Simulation summary

silanol-terminated SiO2 (α-cristobalite, (101) face) with 4.9 single ≡Si–OH sites per nm², F atom (bonded to Si of the surface) of adsorbed atomic F, coverage 0.61 per nm²; r2SCAN+rVV10 (remark: at best metastable, as a reacted form is lower; a bond of the surface opens); bond length F-Si (to the surface) 1.58 Å; height above the adsorbate-free surface's top heavy atom 0.6 Å